formula	symmetry	system	functional	remark	result	observed
matlockite-type BaFCl	P4/nmm	(100) surface, 4.4 Å film	HSE06@PBE	-	theoretical lowest direct bandgap 6.966 eV	-
orthorhombic SnSiO4	No. 65	neutral Sn on the Si site, 24-atom supercell at +1.5% (010) epitaxial strain ({110} in tetragonal indexing), pure-element chemical potentials	MACE-MPA-0 (machine-learned potential)	-	formation energy E_f 2.7 eV	-
trigonal Hf4Al2CN(11-20) surface	No. 164	film thickness 4.8 Å	PBE	doubtful: it includes the strain energy of another functional's geometry	E_surf 2.2 J m-2	-
D023 ZrAl3(100) surface	No. 139	film thickness 8.0 Å	PBEsol	-	WF 4.3 eV	ZrAl3 (phase not stated): work function 3.31 eV (1400 K, approximate)
Co2C	Pnnm	(100) surface, 10.8 Å film	r2SCAN	-	density of states within about 0.2 eV of the Fermi energy 0.670 states/eV per atom; degree of spin polarisation around EF -45.14 %; maximum atom-resolved spin moment 1.299 Bohr magnetons	-
monoclinic Sn3GeSe8	No. 10	-	MACE-MPA-0+D3(BJ) (machine-learned potential)	-	bulk modulus K 26 GPa	-
alpha-NaFeO2-type SrHfN2(11-20) surface	-	film thickness 4.9 Å	HSE06@PBE	-	theoretical energy gap 1.2 eV	-
MgTiO3	-	(0001) film, about 9 Å thick	LDA	-	valence band maximum below the vacuum level 6.3 eV	-